Simulation summary

Q: What does DFT-r2SCAN give for Ti₂MnFe (space group #123)?
A: The electron occupation of the 3d subshell per titanium atom is 3.0, the mean energy of the filled titanium 3d states measured from the Fermi level is -1.86 eV, the electron occupation of the 3d subshell per manganese atom is 6.0, the mean energy of the filled manganese 3d states measured from the Fermi level is -1.57 eV, the electron occupation of the 3d subshell per iron atom is 7.0 and the mean energy of the filled iron 3d states measured from the Fermi level is -1.73 eV.

Q: What does DFT-r2SCAN give for NiRhSn (space group P4/nmm)?
A: The electron occupation of the 3d subshell per nickel atom is 8.9, the mean energy of the filled nickel 3d states measured from the Fermi level is -1.58 eV, the electron occupation of the 4d subshell per rhodium atom is 8.5, the mean energy of the filled rhodium 4d states measured from the Fermi level is -2.23 eV, the electron occupation of the 5s subshell per tin atom is 1.4 and the mean energy of the filled tin 5s states measured from the Fermi level is -8.34 eV.

Task: estimate the r2SCAN+rVV10 result for C₇H₁₂AlBCl₆N₂ (space group #4).
Answer: electron occupation of the 2p subshell per boron atom 1.5, occupied B 2p band center relative to the valence band maximum -4.69 eV, electron occupation of the 2p subshell per carbon atom 2.9, occupied C 2p band center relative to the valence band maximum -4.79 eV, electron occupation of the 3p subshell per chlorine atom 5.4 and occupied Cl 3p band center relative to the valence band maximum -2.14 eV

Q: What does DFT-r2SCAN give for Nb3Mn3C (space group I41md)?
A: The electron occupation of the 4d subshell per niobium atom is 4.2, the mean energy of the filled niobium 4d states measured from the Fermi level is -2.37 eV, the electron occupation of the 3d subshell per manganese atom is 5.6, the mean energy of the filled manganese 3d states measured from the Fermi level is -2.78 eV, the electron occupation of the 2p subshell per carbon atom is 3.2 and the mean energy of the filled carbon 2p states measured from the Fermi level is -4.03 eV.

Q: What does DFT-r2SCAN give for Ba₂Cu₆As₅ (space group #139)?
A: The electron occupation of the 5p subshell per barium atom is 6.0, the mean energy of the filled barium 5p states measured from the Fermi level is -13.58 eV, the electron occupation of the 3d subshell per copper atom is 9.7, the mean energy of the filled copper 3d states measured from the Fermi level is -3.10 eV, the electron occupation of the 4s subshell per arsenic atom is 1.8 and the mean energy of the filled arsenic 4s states measured from the Fermi level is -11.10 eV.

Task: estimate the DFT-r2SCAN result for Sc₂Ir₅GeB₂ (space group #127).
Answer: electron occupation of the 4p subshell per germanium atom 2.9, mean energy of the filled germanium 4p states measured from the Fermi level -5.10 eV, electron occupation of the 2p subshell per boron atom 2.6 and mean energy of the filled boron 2p states measured from the Fermi level -5.46 eV

Task: estimate the r2SCAN+rVV10 result for InZrS₂ (space group #166).
Answer: electron occupation of the 5s subshell per indium atom 1.5, mean energy of the filled indium 5s states measured from the Fermi level -4.39 eV, electron occupation of the 5p subshell per indium atom 1.4, electron occupation of the 4d subshell per zirconium atom 2.8, electron occupation of the 3p subshell per sulfur atom 4.6 and mean energy of the filled sulfur 3p states measured from the Fermi level -4.07 eV

Task: estimate the DFT-r2SCAN result for CaPd₃Sn₂ (space group #191).
Answer: electron occupation of the 4d subshell per palladium atom 9.4, mean energy of the filled palladium 4d states measured from the Fermi level -3.28 eV, electron occupation of the 5s subshell per tin atom 1.4, mean energy of the filled tin 5s states measured from the Fermi level -8.16 eV, electron occupation of the 5p subshell per tin atom 2.9 and mean energy of the filled tin 5p states measured from the Fermi level -3.53 eV

Q: What does DFT-r2SCAN give for Ag₃AmF₇ (space group #8)?
A: The electron occupation of the 2p subshell per fluorine atom is 5.6 and the occupied F 2p band center relative to the valence band maximum is -4.11 eV.

Task: estimate the DFT-r2SCAN result for CaEuNCl (space group #160).
Answer: electron occupation of the 3p subshell per chlorine atom 5.6 and occupied Cl 3p band center relative to the valence band maximum -6.72 eV

Task: estimate the r2SCAN+rVV10 result for KScGeSe₃ (space group #11).
Answer: electron occupation of the 4p subshell per selenium atom 4.7 and occupied Se 4p band center relative to the valence band maximum -2.63 eV

Task: estimate the DFT-r2SCAN result for Y₂ZnSi (space group #11).
Answer: electron occupation of the 4d subshell per yttrium atom 2.2, mean energy of the filled yttrium 4d states measured from the Fermi level -1.59 eV, electron occupation of the 3d subshell per zinc atom 9.9, mean energy of the filled zinc 3d states measured from the Fermi level -7.12 eV, electron occupation of the 3p subshell per silicon atom 3.5 and mean energy of the filled silicon 3p states measured from the Fermi level -2.20 eV

Task: estimate the DFT-r2SCAN result for CaNiPdSi2 (space group I-4m2).
Answer: electron occupation of the 3d subshell per nickel atom 8.9, mean energy of the filled nickel 3d states measured from the Fermi level -2.09 eV, electron occupation of the 4d subshell per palladium atom 9.3, mean energy of the filled palladium 4d states measured from the Fermi level -4.29 eV, electron occupation of the 3p subshell per silicon atom 3.2 and mean energy of the filled silicon 3p states measured from the Fermi level -3.44 eV

Task: estimate the DFT-r2SCAN result for LuAgOTe (space group #129).
Answer: electron occupation of the 2p subshell per oxygen atom 4.9, occupied O 2p band center relative to the valence band maximum -4.62 eV, electron occupation of the 5s subshell per tellurium atom 1.8, occupied Te 5s band center relative to the valence band maximum -11.36 eV, electron occupation of the 5p subshell per tellurium atom 4.7 and occupied Te 5p band center relative to the valence band maximum -2.66 eV

Task: estimate the DFT-r2SCAN result for Y₂Ir₃Ge₄ (space group #64).
Answer: electron occupation of the 4d subshell per yttrium atom 2.2, mean energy of the filled yttrium 4d states measured from the Fermi level -3.06 eV, electron occupation of the 5d subshell per iridium atom 8.0, mean energy of the filled iridium 5d states measured from the Fermi level -3.18 eV, electron occupation of the 4s subshell per germanium atom 1.4 and mean energy of the filled germanium 4s states measured from the Fermi level -9.37 eV

Q: What does r2SCAN+rVV10 give for KLiInAs₂ (space group #12)?
A: The electron occupation of the 3p subshell per potassium atom is 6.0, the occupied K 3p band center relative to the valence band maximum is -14.57 eV, the electron occupation of the 5s subshell per indium atom is 1.1, the occupied In 5s band center relative to the valence band maximum is -6.02 eV, the electron occupation of the 5p subshell per indium atom is 1.8 and the electron occupation of the 4s subshell per arsenic atom is 1.6.